First-principles data

Task: estimate the r2SCAN+rVV10 result for a trigonal SrMg2Sb2(10-11)/pyrochlore lanthanum zirconate (110) stack.
Answer: work of separation 0.624 J/m², minimum atom–atom distance between film and substrate 1.98 Å and dipole-induced potential shift at the interface 0.896 eV

Task: estimate the r2SCAN+rVV10 result for P42/mnm IrO2(110) on P21/c Co2Al9(001).
Answer: work of separation 4.04 J/m², minimum atom–atom distance between film and substrate 1.86 Å and work function difference (IrO2 minus Co2Al9) 1.60 eV

Task: estimate the r2SCAN+rVV10 result for a cobalt(0001) coating on vanadium nitride (001).
Answer: work of separation 2.50 J/m², W_adh (upper limit 2 × metal surface energy) 2.50 J/m², contact angle θ 91.1 degrees and interfacial distance 1.94 Å

Q: What does r2SCAN+rVV10 give for a tetragonal AlInAs2(100) [zincblende (110)]/spinel magnesium scandium sulfide (110) stack?
A: The work of separation is 0.892 J/m², the minimum atom–atom distance between film and substrate is 2.25 Å and the dipole-induced potential shift at the interface is 0.322 eV.

Q: What does r2SCAN+rVV10 give for a rock-salt neodymium monosulfide (100)/fcc gold(100) stack?
A: The work of separation is 2.02 J/m², the minimum atom–atom distance between film and substrate is 3.18 Å and the work function difference (NdS minus Au) is -2.78 eV.

Q: What does r2SCAN+rVV10 give for a tin selenide (100) [Pnma]/orthorhombic tin monosulfide (100) stack?
A: The work of separation is 0.561 J/m², the minimum atom–atom distance between film and substrate is 3.46 Å and the dipole-induced potential shift at the interface is -0.0353 eV.

Task: estimate the r2SCAN+rVV10 result for a trigonal Sm2O2Se(01-11)/rhombohedral barium titanate (11-20) stack.
Answer: work of separation 0.928 J/m², minimum atom–atom distance between film and substrate 2.33 Å and dipole-induced potential shift at the interface 0.735 eV

Task: estimate the r2SCAN+rVV10 result for a cubic titanium carbide (100)/trigonal GST(0001) stack (remark: this method failed a lab check: work of separation).
Answer: work of separation 0.448 J/m²

Task: estimate the r2SCAN+rVV10 result for P63/mmc NiSb(10-11) on Fm-3m Cu(110), fit 4.
Answer: work of separation 3.02 J/m², minimum atom–atom distance between film and substrate 2.32 Å and work function difference (NiSb minus Cu) -0.181 eV

Q: What does r2SCAN+rVV10 give for I4/mmm CaO2(001) on P42/mnm SnO2(110)?
A: The work of separation is 0.719 J/m², the minimum atom–atom distance between film and substrate is 2.34 Å and the dipole-induced potential shift at the interface is -0.654 eV.

Task: estimate the r2SCAN+rVV10 result for an orthorhombic ScAlN2(110) [wurtzite (10-10)]/cubic aluminum phosphide (110) stack.
Answer: work of separation 1.41 J/m², minimum atom–atom distance between film and substrate 1.75 Å and dipole-induced potential shift at the interface -2.23 eV

Q: What does r2SCAN+rVV10 give for a ruthenium(0001) coating on lithium oxide (110) (remark: this method failed a lab check: a work of adhesion's change between two substrates)?
A: The work of separation is 1.23 J/m², the W_adh (upper limit 2 × metal surface energy) is 1.23 J/m² and the contact angle θ is 128 degrees.

Task: estimate the r2SCAN+rVV10 result for Pm-3m Ti3AlC(100) on Pm-3m TbHg(100).
Answer: work of separation 2.75 J/m², minimum atom–atom distance between film and substrate 2.45 Å and work function difference (Ti3AlC minus TbHg) 0.964 eV

Q: What does r2SCAN+rVV10 give for I4/mmm In(001) on Fm-3m PbS(100) (remark: this method failed a lab check: work of separation)?
A: The work of separation is 0.550 J/m².

Q: What does r2SCAN+rVV10 give for P4/mmm MnGa(001) on P63/mmc Ru(0001), fit 3?
A: The work of separation is 4.64 J/m² and the minimum atom–atom distance between film and substrate is 2.47 Å.

Q: What does r2SCAN+rVV10 give for a hexagonal calcium monophosphide (10-10)/orthorhombic barium titanate (010) stack?
A: The work of separation is 1.25 J/m², the minimum atom–atom distance between film and substrate is 1.67 Å and the dipole-induced potential shift at the interface is -1.18 eV.

Task: estimate the r2SCAN+rVV10 result for a hexagonal tungsten mononitride (0001)/L12 trinickel silicide (100) stack, lattice match 2.
Answer: work of separation 6.64 J/m², minimum atom–atom distance between film and substrate 2.43 Å and work function difference (WN minus Ni3Si) 0.234 eV

Task: estimate the r2SCAN+rVV10 result for a cubic zinc gallate (100)/tetragonal barium orthoplumbate (001) stack.
Answer: work of separation 1.62 J/m², minimum atom–atom distance between film and substrate 1.81 Å and dipole-induced potential shift at the interface 2.44 eV

Q: What does r2SCAN+rVV10 give for P-6m2 WN(0001) on P63/mmc Mg(0001)?
A: The work of separation is 4.04 J/m², the minimum atom–atom distance between film and substrate is 2.07 Å and the work function difference (WN minus Mg) is 3.31 eV.

Q: What does r2SCAN+rVV10 give for a cubic PtAl(100)/hexagonal cobalt(10-10) stack?
A: The work of separation is 3.13 J/m², the minimum atom–atom distance between film and substrate is 2.36 Å and the work function difference (PtAl minus Co) is -0.237 eV.

Q: What does r2SCAN+rVV10 give for Fm-3m Ir(111) on P63/mmc Li3P(0001) (remark: this method failed a lab check: work of separation)?
A: The work of separation is 2.09 J/m².

Q: What does r2SCAN+rVV10 give for a trigonal Li2CeP2(0001)/rhombohedral bismuth selenide (0001) stack?
A: The work of separation is 0.418 J/m², the minimum atom–atom distance between film and substrate is 2.62 Å and the dipole-induced potential shift at the interface is -1.01 eV.

Q: What does r2SCAN+rVV10 give for a tetragonal tin dioxide (101)/titanium dioxide (100) [P4_2/mnm] stack?
A: The work of separation is 2.75 J/m², the minimum atom–atom distance between film and substrate is 1.99 Å and the dipole-induced potential shift at the interface is 0.00533 eV.

Q: What does r2SCAN+rVV10 give for Pnnm CaCl2(100) on Fd-3m Ge(100), fit 2?
A: The work of separation is 0.321 J/m², the minimum atom–atom distance between film and substrate is 2.45 Å and the dipole-induced potential shift at the interface is 0.848 eV.